DFT results

PET-OMat-S (machine-learned potential) predicts that ordered Si₀.₈₇₅Ge₀.₁₂₅ [Cm, monoclinic] has a mixing energy relative to Si and Ge in the P63/mmc structure of 8.621 meV per atom.

GFN1-xTB (tight binding) gives Si3Ge5 [Cm] a mixing energy relative to Si and Ge in the P63/mmc structure of -44.29 meV per atom.